Calculated properties

crystal & space group & method & electron effective mass along [100] [m_e] & me* at 7° from the ab-plane normal [m_e] & electron effective mass me* (9° off the b-axis) [m_e] \\
\hline
C8H30N4O12P4 & P-1 & r²SCAN+rVV10 & 0.95 & 1.4 & 10 \\